{"formula": "Cd2Hg4ZnTe7", "sg": "Cm", "case": "Bi substituting for Te (site 4 of 7), 1 in 21", "xc": "SG4", "energy of substitution [eV]": 1.82}
{"formula": "2H-niobium disulphide", "sg": "P63/mmc", "case": "iridium incorporated on the niobium sublattice (IrNb), 1 out of 8", "xc": "r2SCAN+D3(BJ)", "energy of substitution [eV]": 1.87}
{"formula": "Al3As6GaIn2", "sg": "P1", "case": "germanium incorporated on the gallium sublattice (GeGa), 1 out of 4", "xc": "DFT (LDA)", "remark": "doubtful: it includes the strain energy of another functional's geometry", "energy of substitution [eV]": 1.20}
{"formula": "InGa2Al4N7", "sg": "R3m", "case": "Se substituting for N (site 5 of 7), 1 in 21", "xc": "DFT (r2SCAN)", "energy of substitution [eV]": 3.92}
{"formula": "As3Cd2PSi2", "sg": "C2", "case": "selenium incorporated on the phosphorus sublattice (SeP), 1 out of 4", "xc": "hybrid DFT (HSE06)", "remark": "doubtful: it includes the strain energy of another functional's geometry", "energy of substitution [eV]": 0.84}
{"formula": "A15 Mo3Sn", "sg": "Pm-3n", "case": "gallium incorporated on the tin sublattice (GaSn), 1 out of 8", "xc": "DFT-PBEsol", "energy of substitution [eV]": -0.83}
{"formula": "LaZnSi", "sg": "P-6m2", "case": "Au substituting for Zn, 1 in 8", "xc": "r2SCAN+SOC", "energy of substitution [eV]": -0.65}
{"formula": "BiInPt5", "sg": "P4/mmm", "case": "antimony incorporated on the bismuth sublattice (SbBi), 1 out of 4", "xc": "DFT (r2SCAN)", "energy of substitution [eV]": -0.90}
{"formula": "Cl4CuLi3", "sg": "R3m", "case": "bromine incorporated on the chlorine sublattice (BrCl) (site 4 of 4), 1 out of 16", "xc": "r2SCAN+rVV10", "energy of substitution [eV]": 0.47}
{"formula": "AlAs4Ga5P2", "sg": "Pmm2", "case": "silicon incorporated on the gallium sublattice (SiGa) (site 4 of 5), 1 out of 10", "xc": "PET-OMAD-S+D3(BJ) (machine-learned potential)", "energy of substitution [eV]": 0.71}
{"formula": "Cu", "sg": "Fm-3m", "case": "Ge substituting for Cu, 1 in 27", "xc": "DFT (LDA)", "remark": "doubtful: it includes the strain energy of another functional's geometry", "energy of substitution [eV]": -0.07}
{"formula": "Co3FeSi4", "sg": "R3", "case": "gallium incorporated on the silicon sublattice (GaSi) (next to 6 Co, 1 Fe and 6 Si), 1 out of 16", "xc": "DFT (r2SCAN)", "energy of substitution [eV]": 0.36}
{"formula": "CsCl-type RuSi", "sg": "Pm-3m", "case": "Au substituting for Si, 1 in 16", "xc": "DFT (r2SCAN)", "remark": "doubtful", "energy of substitution [eV]": 2.85}
{"formula": "HfNi2Si2", "sg": "I4/mmm", "case": "silver incorporated on the nickel sublattice (AgNi), 1 out of 10", "xc": "DFT (r2SCAN)", "energy of substitution [eV]": 2.27}
{"formula": "C4HfNbTa2", "sg": "Pmm2", "case": "titanium incorporated on the tantalum sublattice (TiTa) (site 2 of 2), 1 out of 8", "xc": "DFT-PBEsol", "energy of substitution [eV]": -0.63}
{"formula": "Cu3PS4", "sg": "Pmn21", "case": "Mn substituting for Cu (site 1 of 2), 1 in 12", "xc": "DFT (r2SCAN)", "energy of substitution [eV]": -0.01}